Computed values

At the LDA level, a neutral magnesium-on-zinc antisite defect in tetragonal MgCdZn2O4 in I-42m, tetragonal (32-atom cell, from the pure elements) shows a defect formation energy of -2.40 eV.

According to GGA-PBEsol, a neutral Pd-on-Se antisite in Ba2PdSe in R-3m (28-atom cell, from the pure elements) has a defect formation energy of 3.44 eV.

At the r²SCAN level, a neutral Te vacancy in Ti5Te4 in I4/m (27-atom cell, Ti-rich) shows a defect formation energy of 2.17 eV.

According to GGA-PBEsol, neutral interstitial boron in orthorhombic BaNi2Ga2 in Cmcm, orthorhombic (30-atom cell, from the pure elements) has a defect formation energy of 0.18 eV.

At the BLYP level, neutral interstitial copper in tetragonal Ba2CuAuO4 in P4/mmm, tetragonal (32-atom cell, from the pure elements) (remark: doubtful: it includes the strain energy of another functional's geometry) shows a defect formation energy of 0.69 eV.

At the HSE level, a neutral vacancy on the phosphorus sublattice (site 2 of 2) in monoclinic Al4NP2As in Cm, monoclinic (32-atom cell, from the pure elements) (remark: doubtful: it includes the strain energy of another functional's geometry) shows a defect formation energy of 3.79 eV.

According to LDA, a neutral Al-on-Zn antisite in Cu3ZnAl2 in Imma (24-atom cell, from the pure elements) (remark: doubtful: it includes the strain energy of another functional's geometry) has a defect formation energy of 0.11 eV.

According to PET-OMAD-S (machine-learned potential), a neutral vacancy on the tellurium sublattice (site 3 of 3) in monoclinic Hf3S2SeTe3 in Cm, monoclinic (27-atom cell, from the pure elements) (remark: doubtful: it includes the strain energy of another functional's geometry) has a defect formation energy of 2.56 eV.

According to HSE, neutral interstitial helium in monoclinic Cd3AsI3 in Pm, monoclinic (28-atom cell, from the pure elements) (remark: doubtful: it includes the strain energy of another functional's geometry) has a defect formation energy of 0.17 eV.

According to HSE, a neutral Rh vacancy (next to 8 Rh and 4 Ti) in TiRh5Zn2 in I4/mmm (32-atom cell, from the pure elements) (remark: doubtful: it includes the strain energy of another functional's geometry) has a defect formation energy of 3.14 eV.

At the r²SCAN+rVV10 level, neutral interstitial niobium in monoclinic NbW3S3Se5 in Pm, monoclinic (24-atom cell, from the pure elements) (remark: doubtful: the cells may differ in a second way, such as a distortion that only some of them made, so their differences needn't come from the stated change) shows a defect formation energy of 0.92 eV.

At the GGA-PBEsol level, a neutral indium-on-gallium antisite defect in orthorhombic In3GaP4 in Pmm2, orthorhombic (32-atom cell, from the pure elements) shows a defect formation energy of 0.34 eV.